Compound & Symmetry & Functional & Density of states within about 0.4 eV of the Fermi level [states/eV per atom] \\
\hline
Ta8Nb2Pt & #12 & PBEsol & 0.911 \\
Y4Si5Ge3 & C2 & LDA & 0.380 \\